Calculated properties

At the rev-vdW-DF2 level, the point defect Pb_Sc (site 2 of 2) in Sc4In2AlN7 in C2/m, #12 (1 of 8 replaced) (remark: doubtful: it includes the strain energy of another functional's geometry) shows a ΔE_sub of 7.6 eV.
At the DFT-r2SCAN level, the point defect Si_Co in Mn2CoAl in F-43m, #216 (1 of 8 replaced) (remark: doubtful: the moment doesn't fit the electron count, so bands are partly filled on this k-mesh) shows a total spin magnetic moment of the cell of 68.46 Bohr magnetons and a max. atomic spin moment m_s of 3.857 Bohr magnetons.
At the r2SCAN+rVV10 level, vanadium on the Ni site in CuAl2-type Ta2Ni in I4/mcm, #140 (1 of 8 replaced) shows a ΔE_sub of 1.5 eV.
According to DFT-r2SCAN, MgZr3Co4 in C2/m has an electronic DOS in a window of about ±0.4 eV centered on the Fermi energy of 0.445 states/eV per atom, a spin polarisation of the electronic states near the Fermi level of 32.96 % and a max. atomic spin moment m_s of 1.260 Bohr magnetons.
According to PET-OMAD-S (machine-learned potential), Ba2Y2Te3SeH2 in Fmmm, #69 has a formation energy from the elements of -1.3 eV atom⁻¹.
At the DFT-PBEsol level, MgSc2Pt2 (100) in P4/mbm, #127 (7.5 Å thick film) shows a surface energy γ of 1.6 J/m^2.
According to DFT-PBEsol, Li2Cd2In2Te5Se in P1, #1 has a bulk modulus K of 30 GPa.
At the DFT-r2SCAN level, V3Mo in Cmcm, #63 shows an electronic DOS in a window of about ±0.2 eV centered on the Fermi energy of 1.293 states/eV per atom.
According to HSEsol, Fe7PdB4 in Amm2 (far pair) (remark: doubtful: it includes the strain energy of another functional's geometry) has a binding energy E_b of the defect pair (negative for attraction) of -0.023 eV.
According to DFT-HSE06, the point defect V_Cu^{0} (next to 1 Au, 1 Cu, 1 Pd and 5 Sn) in PdAu3Cu3Sn5 in Cm, #8 (supercell size: 36 atoms) has an electronic DOS in a window of about ±0.4 eV centered on the Fermi energy of 0.328 states/eV per atom.
According to DFT-r2SCAN, Ni2GaS3 in Cc, #9 has an electronic DOS in a window of about ±0.4 eV centered on the Fermi energy of 0.774 states/eV per atom.
According to vdW-DF2, Ta3Mo5 in Cmmm, #65 has an electronic DOS in a window of about ±0.4 eV centered on the Fermi energy of 0.584 states/eV per atom.
At the DFT-PBEsol level, the point defect As_Si in SrSi2-type barium disilicide (1 of 16 replaced) (remark: doubtful) shows a total spin magnetic moment of the cell of 0.275 Bohr magnetons and a max. atomic spin moment m_s of 0.014 Bohr magnetons.
According to OFR2, Ta2WAu in Ama2, #40 has an electronic DOS in a window of about ±0.4 eV centered on the Fermi energy of 1.066 states/eV per atom.
At the DFT-HSE06 level, a neutral H interstitial in AcMnOTe2 in C2/m (30-atom cell) (remark: not the ground state) shows a total spin magnetic moment of the cell of 24.5 Bohr magnetons and a max. atomic spin moment m_s of 4.354 Bohr magnetons.
At the DFT-r2SCAN level, the point defect V_Al^{0} (site 1 of 7) in Al7P3As4 in R3m, #160 (supercell size: 56 atoms) (remark: doubtful: the moment doesn't fit the electron count, so bands are partly filled on this k-mesh) shows a total spin magnetic moment of the cell of 1.222 Bohr magnetons and a max. atomic spin moment m_s of 0.388 Bohr magnetons.
At the DFT-PBEsol level, KCr5S8 in C2/m, #12 (remark: not the ground state) shows a theoretical HOMO-LUMO gap of 0.000 eV.
According to HSEsol, Ag2In2GaSn3 in C222, #21 (remark: doubtful: it relaxed to a cell whose proportions differ from the given one's by over 8%) has a theoretical energy band gap of 0.0 eV.
According to GFN1-xTB (tight binding), ordered GaP0.5As0.5 in P4/mmm, #123 has a bulk modulus K of 74 GPa.
According to PET-OMat-S (machine-learned potential), Ti2MoAl8Ni in P3m1, #156 has a C44 of 55.60 GPa, a highest Γ-point phonon frequency of the simulation cell of 540.5 cm^-1, a VRH Poisson's ratio of 0.258, an aggregate compressional wave velocity V_P of 7.069 km s⁻¹, a v_t (polycrystal) of 4.039 km s⁻¹ and a Debye characteristic temperature from elastic data of 539.6 K.
According to DFT-r2SCAN, the point defect V_Bi^{0} in Bi2AsTe in R-3m, #166 (supercell size: 32 atoms) has an average outward movement of the atoms coordinating the defect site of 0.043 angstrom and a largest displacement of a host atom of 0.212 angstrom.
At the PET-MAD-S 1.6 (machine-learned potential) level, Hf5RuRh4 in P4/mmm, #123 shows a C44 of 41.24 GPa, a VRH Poisson's ratio of 0.401, an aggregate compressional wave velocity V_P of 3.853 km s⁻¹, a v_t (polycrystal) of 1.567 km s⁻¹ and a Debye characteristic temperature from elastic data of 204.2 K.
According to SevenNet-l3i5 (machine-learned potential), a neutral Ba vacancy in Ba2TlNbO6 in R-3 (40-atom cell, from the pure elements) has an energy of formation of 7.2 eV.
According to DFT-PBEsol, MnAuO3 in P2_1/m, #11 (remark: not the ground state; doubtful: it relaxed to a cell whose proportions differ from the given one's by over 8%) has a max. atomic spin moment m_s of 3.111 Bohr magnetons.